DFT results

Q: What does PET-OMat-S+D3(BJ) (machine-learned potential) give for LiGaCl4 in C2/m, monoclinic (-1.5% [010] uniaxial strain)?
A: The strain-induced change in total energy is 0.936 meV/atom and the axial stress under uniaxial loading (tensile positive) is -0.980 GPa.